Calculated properties

According to r²SCAN, YCo2BP (I4mm) has a N_4d(EF) of Y in states/(eV·Y atom) of 0.43, a N_3d(EF) of Co in states/(eV·Co atom) of 0.53, a N_2p(EF) of B in states/(eV·B atom) of 0.067 and a N_3p(EF) of P in states/(eV·P atom) of 0.24.
According to r²SCAN, trigonal NbCr3Ga2C2 (P3m1, No. 156) has a μ0M of 0.17 T and a spin polarization at the Fermi level of -15 %.